{"formula": "CaLaH4F", "sg": "R3m, rhombohedral", "xc": "r2SCAN", "density [g/cm³]": 3.74, "cohesive energy [eV/atom]": 3.65}
{"formula": "germanium dioxide (GeO2)", "sg": "P41212, tetragonal", "xc": "the Bethe-Salpeter equation (on r2SCAN's bands, from G0W0's gap)", "calculated photon energy of the first bright exciton (counted from G0W0's gap) [eV]": 6.42}
{"formula": "alpha-strontium hafnium selenide", "xc": "r2SCAN+rVV10", "net magnetic moment [μB per atom]": 0.00}
{"formula": "CuAlSn2P4", "sg": "I-42m, tetragonal", "xc": "r2SCAN", "mean electron effective mass [electron masses]": 0.19}
{"formula": "calcium cyanamide (CaCN2)", "sg": "R-3m, rhombohedral", "xc": "HSE06", "calculated band gap [eV]": 4.82}
{"formula": "MgHfSb", "sg": "I4/mmm", "xc": "r2SCAN, from the Fermi surface", "mean plasma frequency [eV]": 4.51}
{"formula": "RbBa4Bi3O", "sg": "I4/mcm, tetragonal", "xc": "G₀W₀@r2SCAN (with r2SCAN's spin-orbit coupling added)", "calculated least direct gap by G0W0 with spin-orbit coupling [eV]": 1.58, "calculated excess of the least direct gap over the band gap by G0W0 with spin-orbit coupling [eV]": 0.08}
{"formula": "CsSb2", "sg": "C2/m, monoclinic", "xc": "r2SCAN+rVV10", "field gradient Vzz at Sb [10²¹ V/m²]": -52.62, "asymmetry η of the gradient at Sb": 0.17, "frequency of ¹²¹Sb's highest NQR line [MHz]": 206.03}
{"formula": "olivine-type Mg2SiS4", "xc": "r2SCAN", "density [g/cm³]": 2.43, "energy above competing phases [meV/atom]": -44, "cohesive energy [eV/atom]": 4.17}
{"formula": "Mg2SnSe4", "sg": "Pnma, orthorhombic", "xc": "HSE06", "calculated band gap [eV]": 2.37}
{"formula": "K6BaP8O20", "sg": "P-1, triclinic", "xc": "r2SCAN+rVV10", "formation energy [eV per atom]": -2.34}
{"formula": "ZnZrS2Cl2", "sg": "P-3m1, trigonal", "xc": "r2SCAN+D4", "calculated band gap [eV]": 1.38}